Calculated properties

We ran TASK on near-interfacial V_O defect containing 2 added H atoms, a-Al2O3 on a-InGaZnO4 (z = 1.4 Å into amorphous Al2O3, with z = 0 at interface 2) (remark: one site in one model; the passivant doesn't stay bonded at the defect; includes a wider rearrangement of the stack; an unsure charge correction; the same calculation in HSE06 missed its lab check) and found that its (+4/+2) charge transition level above the VBM of amorphous InGaZnO4 is 1.57 eV.
When V_O–S complex near the a-SiO2/a-InGaZnO4 interface, model 2 (z = 1.3 Å into amorphous InGaZnO4, with z = 0 at interface 2) is calculated with TASK (remark: one site in one model; the glass itself may hold the carrier; includes a wider rearrangement of the stack; an unsure charge correction; its depth differs with its charge; the same calculation in HSE06 missed its lab check), the (+4/+2) charge transition level above the VBM of amorphous InGaZnO4 is 0.76 eV.